[HSE06 hybrid DFT] GeSi3 (space group No. 115), substitutional Cr on the Si site, ordered alloy, Wyckoff position 2g with 2 Si and 2 Ge neighbors at an average distance of 2.38 Å: Cr–Si nearest-neighbour bond length for charge 0 = 2.45 angstrom, Cr dopant offset from the lattice site at q = 0 = 0.03 angstrom, Cr–Si nearest-neighbour bond length for charge -1 = 2.43 angstrom, Cr dopant offset from the lattice site at q = -1 = 0.12 angstrom
[r2SCAN meta-GGA] diamond cubic silicon (space group No. 227), substitutional Cr impurity: Cr–Si nearest-neighbour bond length for charge 0 = 2.40 angstrom, Cr dopant offset from the lattice site at q = 0 = 0.14 angstrom, Cr–Si nearest-neighbour bond length for charge -1 = 2.39 angstrom, Cr dopant offset from the lattice site at q = -1 = 0.07 angstrom